Calculated properties

| compound | space group | case | theory | remark | result |
|---|---|---|---|---|---|
| ScRbCs₂F₆ | Fm3̄m, No. 225 | (110) surface, 6.6 Å film | HISS+SOC | - | computed E_g (direct) 7.983 eV |
| CdI2-type tin(IV) selenide | - | Zn at the Sn position, 1 in 9 | OFR2 | doubtful: it includes the strain energy of another functional's geometry | ΔE_sub 1.47 eV |
| HfCo₂Si₂ | I4/mmm, No. 139 | Ir at the Hf position, 1 in 5 | DFT (LDA) | doubtful: it includes the strain energy of another functional's geometry | ΔE_sub 3.49 eV |
| In₇Pd₃ | Im3̄m, No. 229 | Mg at the Pd position, 1 in 12 | r2SCAN+D3(BJ) | doubtful: it includes the strain energy of another functional's geometry | ΔE_sub 1.69 eV |
| La₃PSe₂ | C2/m, No. 12 | neutral interstitial P, 36-atom cell, from the pure elements | BEEF-vdW | doubtful: it includes the strain energy of another functional's geometry | formation energy E_f 1.64 eV |
| KCrS2 | R3m | Pt substituting for Cr, 1 in 7 | DFT-HSE06 | - | computed largest gap near E_F 1.448 eV; computed energy separation between the highest filled and lowest empty states 0.771 eV; total spin moment m_s of the cell 17 μ_B; highest spin magnetic moment among all atomic sites 3.086 μ_B |
| VMo₃Se₇Te | Cm, No. 8 | two-dimensional crystal, 1 layer | DFT (LDA) | doubtful | electron work function 5.52 eV |
| tantalum(IV) telluride (TaTe₂) | P6̄m2, No. 187 | two-dimensional crystal, 4 layers | DFT (LDA) | doubtful | cleavage energy E_cl 0.50 J/m2 |
| Ba2SrPd | Immm | - | rev-vdW-DF2 | doubtful: it includes the strain energy of another functional's geometry | E_form -0.34 eV/atom |
| rhombohedral TaBiBa₂O₆ | - | Ir at the Ta position, 1 in 4 | DFT-HSE06 | - | ΔE_sub 8.75 eV |
| InCu₃Se₄ | I4̄2m, No. 121 | (100) surface, 8.4 Å film | HISS | - | density of states within about 0.2 eV of the Fermi energy 0.396 states/eV per atom |
| Co5RuGe2Si | Amm2 | - | DFT-r2SCAN | - | net spin moment 0.77 μ_B/atom |
| yttrium selenide fluoride (YSeF) | P4/nmm, No. 129 | - | DFT-PBEsol | without LO-TO splitting | highest Γ-point phonon frequency 307 cm-1 |
| ScHfCu | P4/nmm | (100) surface, 4.7 Å film | DFT-PBEsol | - | density of states within about 0.2 eV of the Fermi energy 1.473 states/eV per atom |
| ordered CsCl₀.₇₅Br₀.₂₅ | Cmmm, No. 65 | I at the Cl position (site 2 of 2), 1 in 12 | SCAN+rVV10 | doubtful: it includes the strain energy of another functional's geometry | ΔE_sub 0.81 eV |
| Rb2ZrClBr5 | I4mm | - | DFT-HSE06 | - | computed largest gap near E_F 3.835 eV; computed energy separation between the highest filled and lowest empty states 3.835 eV |